Q: What does RPBE give for As substituting for Si at the coincidence interface of tetragonal MoSi2(110) with β-Si3N4(0001) (one solute atom per 0.53 nm², with Si3N4 strained 3.1% and 2.8% to fit a 3:1 surface-cell match at 29.9° rotation) (remark: not checked against measurements; an idealized interface, with no sites tried inside the Si3N4)?
A: The segregation energy at the most stable site, relative to a substitutional site in bulk MoSi2 (negative = favorable segregation) is -0.95 eV.

Task: estimate the RPBE result for H at the coincidence interface of Mo(110) with β-Si3N4(0001) (one solute atom per 1.05 nm², matched at 15:2 surface cells, rotated by 19.5°, Si3N4 strained by 3.6% and 1.5%) (remark: the same calculation in r2SCAN missed its lab check; an idealized interface, with no sites tried inside the Si3N4; the fracture surfaces are metastable; includes a transfer of charge that parted faces wouldn't have).
Answer: Δ(2γ_int) per solute atom in the Rice-Wang model, solute on the Si3N4 fracture surface (negative = embrittling) -1.19 eV

Task: estimate the DFT-r2SCAN result for an O atom (bonded to 1 In and 2 Ga; 2.64 Å from the defect) at an O vacancy holding one H (charge +1; as H on metal; the missing O was bonded to 3 In and 1 Ga; nearest metals Ga at 1.9 Å, In at 2.2 Å, In at 2.5 Å, In at 2.8 Å and In at 3.2 Å) in amorphous In-Ga oxide (In:Ga = 1:1) (remark: such values missed their lab check; a learned potential made the glass).
Answer: ¹⁷O quadrupole coupling constant (C_Q) 4.05 MHz and quadrupolar asymmetry parameter ηQ 0.41

Q: What does transition-state theory on HSE06-D3(BJ)//r²SCAN+rVV10 give for the reaction SiH4(g) → SiH3* + H* (dissociative adsorption) at two neighbouring top atoms (bare Si and bare Si) on Si(111) surface with its remaining dangling bonds terminated by H (1.15 nm² slab cell) (remark: r2SCAN+rVV10 missed its lab check on barriers)?
A: The decadic logarithm of the rate per available site in 1/s, from the gas phase over the barrier, at 1 Torr and 400 °C is 3.8, the decadic logarithm of the rate per available site in 1/s, from the gas phase over the barrier, at 1 Torr and 600 °C is 3.8, the decadic logarithm of the rate per available site in 1/s, from the gas phase over the barrier, at 1 Torr and 800 °C is 3.7, the decadic logarithm of the rate per available site in 1/s, from the gas phase over the barrier, at 1 Torr and 1000 °C is 3.8, the log10 of the rate coefficient in s⁻¹ for crossing the barrier out of the adsorbed state at 400 °C is 10.0 and the log10 of the rate coefficient in s⁻¹ for crossing the barrier out of the adsorbed state at 600 °C is 10.3.

Task: estimate the ωB97M-V//ωB97X-D3(BJ) result for the process Si(O)HBr(g) + e⁻ → SiHBr(g) + O⁺(g) + 2e⁻ (remark: not checked against measurements).
Answer: thermochemical threshold Eth(0 K) 19.70 eV

Q: What does r²SCAN+rVV10 give for a free-standing (-111) film of 8 cation layers cut from monoclinic (P21/c) Hf0.5Zr0.5O2 (Hf and Zr in alternate planes, with 4 × (O replaced by 2 F) on each face per 44 Å² cell) (remark: not checked against measurements)?
A: The relaxation of the metal-layer spacing d_7,8 compared with the bulk crystal (first layer on the side with the higher vacuum energy level) is 5.0 %.

Q: What does HSE06 on r²SCAN geometries give for a metal with a share of the trapped electrons at interstitial H (charge -1; with two electrons trapped on metals) in amorphous oxide with a metal composition of In:Ga:Zn = 1:1:2 (remark: such values missed their lab check, which had only other elements; a learned potential made the glass; some sites may ionize in a larger cell; some sites aren't minima in HSE06; most sites include a lasting rearrangement of the glass; most sites are probably less stable than at charge +1)?
A: The mean abs(C_Q) of ¹¹⁵In over 20 sites where the atom is In is 317 MHz, the smallest ¹¹⁵In NMR quadrupolar coupling magnitude C_Q among 20 sites where the atom in question is indium is 106 MHz, the unsigned quadrupolar coupling C_Q of the ¹¹⁵In nucleus, greatest value among 20 sites where the species is In is 438 MHz, the standard deviation (1σ) of the magnitude of the ¹¹⁵In quadrupolar coupling constant C_Q over 20 In sites is 100 MHz, the site-averaged magnitude of C_Q for ¹¹⁵In coordinated to 3 O (8 sites) is 348 MHz and the site-averaged magnitude of C_Q for ¹¹⁵In coordinated to 4 O (9 sites) is 330 MHz.

Q: What does DFT-PBEsol give for off-center O_Rh in RhSi [Pnma, #62] (remark: not checked against measurements)?
A: The formation energy above that of the most favorable O site, at the Rh-rich extreme where the formation energy of a native defect falls to zero is 1.85 eV, the formation energy above that of the most favorable O site, at the Si-rich extreme where the formation energy of a native defect falls to zero is 0.00 eV and the formation energy relative to the most stable O site, at the midpoint of the chemical potential range is 0.00 eV.

Task: estimate the PBE0-D3(BJ)//ωB97X-D3(BJ) result for gaseous SiOF (name: fluorooxosilicon) (remark: not checked against measurements).
Answer: first vertical ionization energy 11.02 eV, EA (vertical) 2.49 eV, adiabatic EA 2.80 eV and VDE (anion) 3.10 eV

Q: What does DFT-r2SCAN give for a chlorine atom occupying a nitrogen lattice site (Cl_N) in Al7BN8 [Cm, #8] (ordered alloy structure, 2a position with a local environment of 1 B and 3 Al, site–neighbour distances averaging 1.83 Å) (remark: this charge state isn't settled)?
A: The dNN(Cl–Al) at q = +2 is 2.21 Å, the distance of the Cl atom from the lattice site, charge +2 is 0.18 Å, the dNN(Cl–Al) at q = 0 is 2.21 Å, the distance of the Cl atom from the lattice site, charge 0 is 0.05 Å, the dNN(Cl–B) at q = -2 is 1.79 Å and the distance of the Cl atom from the lattice site, charge -2 is 1.67 Å.

Task: estimate the PBEsol on rescaled r²SCAN geometries result for a freestanding 1.02 nm (100) film of Al3Sc [Pm-3m, #221] (thickness 5 atomic layers, two Al-terminated surfaces, plus an ordered top-side F adlayer, areal density 6 at./nm²) (remark: this method missed its lab check on elements' work functions).
Answer: work function Φ averaged over both faces 4.23 eV

Task: estimate the r²SCAN ΔSCF result for the metal atom (of those within 4 Å) whose 1s level changes most at an O vacancy (charge +2) in amorphous oxide with a metal composition of In:Ga:Zn = 2:3:1 (remark: not checked against measurements; a learned potential made the glass; without the cell's charged background, about 0.2 eV higher per unit of positive charge; some sites include a lasting rearrangement of the glass).
Answer: average Ga 2p chemical shift at 6 gallium sites from the mean gallium binding energy in the defect-free film 0.30 eV, lowest shift in Ga 2p core-electron binding energy (ΔCEBE) among 6 gallium sites, measured from the gallium mean in the defect-free film -0.41 eV and Ga 2p core-level shift (CLS) from the mean Ga 2p BE of the defect-free film, maximum across the 6 sites that are Ga 0.65 eV

Q: What does optB88-vdW//rev-vdW-DF2 give for the reaction Ni(tmeda)Cl2(g) + Si2H6(g) → NiSi(s) + tmeda(g) + SiCl2(g) + 3 H2(g) (tmeda: tetramethylethylenediamine) (remark: this method missed its lab check, putting depositions too far uphill)?
A: The ΔE_rxn (electronic) is -0.58 eV, the thermodynamic driving force as ΔG of reaction at 200 °C, each gas at 1 bar is -2.72 eV, the thermodynamic driving force as ΔG of reaction at 300 °C, each gas at 1 bar is -3.11 eV and the thermodynamic driving force as ΔG of reaction at 400 °C, each gas at 1 bar is -3.51 eV.

Q: What does binary-encounter-Bethe (BEB) theory on Hartree-Fock orbitals with an ωB97M-V threshold give for gaseous PdCp(OH) (name: (cyclopentadienyl)(hydroxo)palladium) (remark: not checked against measurements; Hartree-Fock's electronic state may differ from DFT's; a ground state's spin is unsure)?
A: The Maxwellian EII rate coefficient at kT_e = 2 eV is 6.9e-16 m³/s, the Maxwellian EII rate coefficient at kT_e = 3 eV is 4.3e-15 m³/s, the Maxwellian EII rate coefficient at kT_e = 5 eV is 2.4e-14 m³/s and the Maxwellian EII rate coefficient at kT_e = 10 eV is 1.1e-13 m³/s.

Task: estimate the RPA+rSE@PBEsol//r²SCAN+rVV10 result for SiH4 adsorbed on hydroxylated β-Ga2O3(010) with 5.8 terminal OH and 5.8 bridging OH per nm² (molecular adsorbate, areal density 0.73 nm⁻²) (remark: not checked against measurements).
Answer: adsorption energy, defined as E(adsorbate/surface) − E(surface) − E(free adsorbate) -0.32 eV

Q: What does B2GP-PLYP-D3(BJ)//ωB97X-D3(BJ) give for the gas-phase dissociative ionization e⁻ + SiH3Br → SiH3 + Br⁺ + 2 e⁻ (remark: not checked against measurements)?
A: The thermochemical threshold Eth(0 K) is 15.54 eV.

Task: estimate the DFT-r2SCAN result for a boron atom occupying a silicon lattice site (B_Si) in VSi2 [P6222, #180] (remark: not checked against measurements).
Answer: formation energy above that of the most favorable B site, at the V-rich extreme where the formation energy of a native defect falls to zero 0.00 eV, formation energy above that of the most favorable B site, at the Si-rich extreme where the formation energy of a native defect falls to zero 0.98 eV and formation energy relative to the most stable B site, at the midpoint of the chemical potential range 0.10 eV

Q: What does PBE0-D3(BJ)//ωB97X-D3(BJ) give for the gas-phase dissociative electron attachment e⁻ + SiCl3(OSiH3) → SiCl2(OSiH3)⁻ + Cl (remark: not checked against measurements)?
A: The thermochemical threshold Eth(0 K) is 2.15 eV.

Q: What does DFT-r2SCAN give for oxygen interstitial defect in a-In-Zn-O, In/Zn = 2/1 (at a site where it rests at charge 0 as a peroxide ion, with O bonded to Zn at 2.02 Å, In at 2.31 Å, and O bonded to In at 2.12 Å, Zn at 2.15 Å, Zn at 2.16 Å, Fermi level at the conduction band minimum, against ½O2) (remark: a learned potential made the glass; not checked against measurements, and a related check on crystals missed; one site in one model)?
A: The formation energy of the defect in the 0 charge state is 0.67 eV and the formation energy of the defect in the -2 charge state is -0.06 eV.

Q: What does r²SCAN+rVV10 give for wurtzite AlN with Dy on 8.33% of the cation sites (stress-free, one quasi-random Al44Dy4N48 cell, single domain)?
A: The frozen-ion piezoelectric stress coefficient e33 is -0.47 C/m², the internal-strain term of e33 is 2.13 C/m² and the clamped-ion elastic modulus C33 is 439 GPa.

Q: What does transition-state theory on r²SCAN+rVV10 give for the reaction Si-O + H2O → Si-OH + H-O of one molecule with one Si-O bond in Si28B6P4O75 model of BPSG with three B and two P for every 14 Si (one site chosen for a low-lying TS, d(Si–O) = 1.62 Å, ∠Si–O–Si = 133°, 4 O on the attacked Si, 2 Si on the leaving O) (remark: not checked against measurements; the glass is a bond-switching model; no tunnelling or back reaction)?
A: The log10 prefactor (s⁻¹, incl. ZPE term, 25 °C) is 14.9, the intrinsic rate constant at 400 °C with the molecule in place at the bond (log10 of the value in s⁻¹) is 4.1, the log₁₀ k_eff (effective rate per bond in s⁻¹, equilibrium with 1 bar gas, 400 °C) is 2.4, the log10 prefactor (s⁻¹, incl. ZPE term, 400 °C) is 13.9, the intrinsic rate constant at 900 °C with the molecule in place at the bond (log10 of the value in s⁻¹) is 8.0 and the log₁₀ k_eff (effective rate per bond in s⁻¹, equilibrium with 1 bar gas, 900 °C) is 3.5.

Task: estimate the r²SCAN+rVV10//rev-vdW-DF2 result for a layer of N atoms adsorbed on Sc/Si-terminated ScSi(010) (lattice constants c < a < b) (simulation cell of 1.16 nm² in the surface plane) (remark: not checked against measurements; the surface itself rearranges; lies above a mixture of thinner and denser layers in rev-vdW-DF2).
Answer: mean energy of formation per adsorbate from N2(g) at 6.9 per nm² -1.30 eV and mean energy of formation per adsorbate from N2(g) at 8.6 per nm² -1.40 eV

Task: estimate the rev-vdW-DF2 result for CH2NCH2 adsorbed on Cu(111).
Answer: shortest C-Cu distance (adsorbate C, surface Cu) 2.11 Å, shortest N-Cu distance (adsorbate N, surface Cu) 2.05 Å, longest intra-adsorbate C-H bond length 1.10 Å and adsorbate C–N bond length 1.36 Å

Task: estimate the CCSD(T)//ωB97X-D3(BJ) result for the gas-phase dissociative ionization e⁻ + C2F → CF⁺ + C + 2 e⁻ (parent molecule: fluoroethynyl radical) (remark: not checked against measurements).
Answer: thermochemical threshold Eth(0 K) 14.17 eV

Q: What does RPBE//rev-vdW-DF2 give for the MoSi2(10-11) surface reaction CH2C* → CHC* + H* (hexagonal crystal structure, Si-terminated slab) (remark: not checked against measurements)?
A: The reaction energy E_rxn, non-interacting separate adsorbates is 0.16 eV.

Q: What does harmonic transition-state theory on rev-vdW-DF2 give for the reaction OH* → H* + O* on Co/Si-terminated CoSi(100) precovered with 15.4 Si per nm² (simulation cell of 1.17 nm² in the surface plane) (remark: this method missed its lab check on clean surfaces' barriers; the surface itself rearranges; the layer rearranges into a higher form than its reference, and a lower one may exist; the barrier may be too high, as the path starts above the reactants' lowest state)?
A: The 300 °C reverse rate constant per site at unit coverages, log10(k/s⁻¹) is -2.0.

Q: What does HSE06 on r²SCAN+rVV10 geometries give for a 5-layer stack of MoS2 in AbA BcB AbA BcB CaC stacking (stacking sequence read from the bottom up, capital letters denote anions) (remark: not checked against measurements)?
A: The ΔV (electrostatic potential averaged over atomic sites, layer 2 − layer 1, counted from the bottom) is -42.3 mV, the ΔV (electrostatic potential averaged over atomic sites, layer 3 − layer 2, counted from the bottom) is 50.0 mV, the ΔV (electrostatic potential averaged over atomic sites, layer 4 − layer 3, counted from the bottom) is -51.0 mV and the ΔV (electrostatic potential averaged over atomic sites, layer 5 − layer 4, counted from the bottom) is -57.0 mV.

Q: What does RPA@PBEsol//r²SCAN+rVV10 give for AlCl3 over Ru(0001) partly covered by a (2×2) O adlayer of one-quarter monolayer in hcp threefold hollows (molecular adsorbate, areal density 0.99 nm⁻²) (remark: not checked against measurements; counts from the monomer, though the vapour can be largely dimers)?
A: The adsorption energy, defined as E(adsorbate/surface) − E(surface) − E(free adsorbate) is -2.21 eV.

Q: What does binary-encounter-Bethe (BEB) theory on Hartree-Fock orbitals with an ωB97M-V threshold give for gaseous IrS3 (name: iridium trisulfide) (remark: not checked against measurements; its ionization threshold is unsure; Hartree-Fock's electronic state may differ from DFT's; spin-contaminated)?
A: The total ionisation cross section σ_ion for 10 eV electrons is 0.140 Å², the total ionisation cross section σ_ion for 12 eV electrons is 0.852 Å², the total ionisation cross section σ_ion for 15 eV electrons is 2.89 Å², the total ionisation cross section σ_ion for 20 eV electrons is 6.55 Å², the total ionisation cross section σ_ion for 30 eV electrons is 11.1 Å² and the total ionisation cross section σ_ion for 50 eV electrons is 14.4 Å².

Task: estimate the DFT-PBEsol result for wurtzite Al0.75Sc0.25N alloyed with B at 8.33% of the cation sites (ε = -2% (biaxial), (0001) film, Al32Sc12B4N48 SQS supercell, collective wurtzite-to-wurtzite inversion via the layered-hexagonal geometry) (remark: not checked against measurements).
Answer: energy barrier for polarization reversal 260.5 meV per formula unit and total energy change on polarization reversal with the dopant configuration frozen -11.8 meV per formula unit

Q: What does ωB97M-V/SMD//B3LYP-D4 with no outer waters give for [WO2(C2O4)(OH)2]²⁻(aq) (distorted octahedral, singlet, ligand bound by 2 carboxyl O; ligand, in any protonation state: oxalate)?
A: The IAO-derived charge on the tungsten atom is 2.05 e, the intrinsic atomic orbital charge on the oxalate ligand is -1.55 e, the mean IAO fragment charge per hydroxido ligand is -0.48 e, the avg. O(oxo) IAO charge is -0.77 e and the IAO charge on the most positive H is 0.397 e.

Task: estimate the ωB97M-V/SMD//B3LYP-D4 with no outer waters result for the aqueous conversion of [Ge(C6H4O2)(OH)2(H2O)] (trigonal bipyramidal, singlet, ligand bound by 2 phenolic O) to [Ge(C6H4O2)(OH)2] (tetrahedral, singlet, ligand bound by 2 phenolic O) (balanced by liquid water; ligand, in any protonation state: catecholate) (remark: not checked against measurements).
Answer: standard ΔG at 25 °C 8.1 kJ/mol